We ran r2SCAN with HSE06 band edges on the Al/InAlP2(110) contact (remark: this method failed a lab check: a barrier's change between two contacts on one III–V crystal; this method failed a lab check: a barrier's change between two nitrides or other such compounds on Si or Ge) and found that its electron barrier is 1.03 eV and its hole barrier is 1.21 eV.